## HfMgNiZn in F4̄3m, #216, substitutional In on the Mg site, 1 in 8
optB86b-vdW results
remark: doubtful: it includes the strain energy of another functional's geometry
substitution energy: -0.2 eV

## AlCdCuTe₃ in Cm, #8, substitutional Hg on the Cu site, 1 in 6
r²SCAN results
remark: doubtful
substitution energy: 1.1 eV

## Cu₂MgSe₄Sn in P4̄2m, #111, substitutional S on the Se site, 1 in 16
GGA-PBEsol results
substitution energy: -0.3 eV

## SeV in Cmcm, #63, substitutional Na on the vanadium site, 1 in 16
HSE results
remark: doubtful: it includes the strain energy of another functional's geometry
substitution energy: 1.7 eV

## MoPt6Pd in P4/mmm, Au substituting for Pt (next to 4 Pd and 8 Pt), 1 in 24
r²SCAN results
substitution energy: 0.3 eV

## MnMoVW in F4̄3m, #216, substitutional Sb on the vanadium site, 1 in 8
r²SCAN results
remark: doubtful: the cells may be in different spin or electronic states, so their differences needn't come from the stated change
substitution energy: -0.1 eV

## AlLuPd in P31m, #157, substitutional Au on the Pd site (6-fold site), 1 in 9
r²SCAN results
substitution energy: 0.4 eV

## CGe₃Si₄ in P3m1, #156, substitutional B on the C site, 1 in 4
LDA results
remark: doubtful: it includes the strain energy of another functional's geometry
substitution energy: -1.4 eV

## HfZrCr4 in F-43m, Mo substituting for Cr, 1 in 16
vdW-DF results
remark: doubtful: it includes the strain energy of another functional's geometry
substitution energy: -0.1 eV

## CsP₂RbZn₂ in P3̄m1, #164, substitutional Ba on the Cs site, 1 in 4
LDA results
substitution energy: -0.4 eV

## Ge₂Si₇Sn₃ in P3m1, #156, substitutional P on the Si site (site 7 of 7), 1 in 21
r²SCAN results
substitution energy: 0.1 eV

## B₄Mg in Pnma, #62, substitutional Lu on the Mg site, 1 in 8
optB88-vdW results
remark: doubtful: it includes the strain energy of another functional's geometry
substitution energy: -0.6 eV

## delafossite CoO₂Pd in R3̄m, #166, substitutional Cd on the Co site, 1 in 7
LDA results
remark: doubtful: it includes the strain energy of another functional's geometry
substitution energy: 2.7 eV

## HInO₂ in P2₁3, #198, substitutional Tl on the In site, 1 in 8
optB86b-vdW results
remark: doubtful: it includes the strain energy of another functional's geometry
substitution energy: 2.4 eV

## O₈Ta₂Zn₃ in C2/c, #15, substitutional Ge on the Zn site (site 1 of 2), 1 in 6
MACE-MPA-0 (machine-learned potential) results
substitution energy: 1.7 eV

## Ba₂Ga₃Si in P6̄m2, #187, substitutional Cu on the Si site, 1 in 4
r2SCAN+SOC results
remark: doubtful: it includes the strain energy of another functional's geometry
substitution energy: 0.7 eV

## BiAlO3 in P4mm, Hg substituting for Al, 1 in 8
GAM results
remark: doubtful: it includes the strain energy of another functional's geometry
substitution energy: 7.1 eV

## Al₂GaIn₃Sb₆ in Pmm2, #25, substitutional Ge on the Sb site (site 3 of 4), 1 in 24
GGA-PBEsol results
remark: doubtful
substitution energy: 0.6 eV

## CdZnSi2As4 in I-4, Ag substituting for Cd, 1 in 5
r²SCAN results
substitution energy: 1.3 eV

## alpha-HgS, substitutional Nb on the Hg site, 1 in 12
r2SCAN+rVV10 results
remark: doubtful
substitution energy: 0.2 eV

## CdS in Cm, #8, substitutional In on the Cd site (site 6 of 6), 1 in 18
optB86b-vdW results
remark: doubtful: it includes the strain energy of another functional's geometry
substitution energy: 0.7 eV

## kesterite Cu₂S₄SnZn, substitutional Cd on the Sn site, 1 in 4
rev-vdW-DF2 results
remark: doubtful: it includes the strain energy of another functional's geometry
substitution energy: 0.1 eV

## Ag₅S₄Sb in Cmc2₁, #36, substitutional Cd on the Sb site, 1 in 4
GGA-PBEsol results
substitution energy: 0.5 eV

## Ag₆MgY in C2/m, #12, substitutional Hf on the Y site, 1 in 4
GAM results
remark: doubtful: it includes the strain energy of another functional's geometry
substitution energy: 1.1 eV